Calculated properties

With DFT (PBE), we obtain for CaMgZnN2 (P2/c) a mean radius of the first coordination shell around the calcium site of 2.712 Å.